DFT results

| compound | symmetry | system | functional | total energy per atom referenced to zero strain [meV/atom] | average in-plane stress (σ_xx + σ_yy)/2 (tensile > 0) [GPa] |
|---|---|---|---|---|---|
| B2NP | R3m | (10-10) in-plane biaxial strain of +1.5% | GFN1-xTB (tight binding) | 6.661 | 7.742 |